DFT results

r²SCAN+rVV10 run on Cs4OAt2 (I4/mmm) finished: formation energy = -1.45 eV per atom
r²SCAN+U run on Mn5Nb(PO4)6 (P1) finished: shear modulus = 45.3 GPa, Young's modulus = 120 GPa, Poisson ratio = 0.33, density = 3.45 g/cm³, hydrostatic bulk modulus = 111 GPa, universal anisotropy index = 0.44